Computed values

With DFT-r2SCAN, we obtain for the point defect $\mathrm{Pt_{Zn}}$ in cubic ZnSe (remark: this charge state isn't settled) a QTAIM charge of the Pt atom with the defect in the +1 charge state of 0.19 e.
Calculations on an H atom in an interstitial position near the boundary between orthorhombic HfO$_2$(100) and amorphous Al$_2$O$_3$ (amorphous Al$_2$O$_3$ layer, 3.5 Å away from interface 1, bonded to 1 oxygen when the charge is +1 and to 2 aluminum when it is -1) with HISS (remark: one site in one model; its depth differs with its charge; the same calculation in HSE06 missed its lab check) yield a trap level E$_t$(+1/-1) referenced to E$_V$ of orthorhombic HfO$_2$ of 4.79 eV.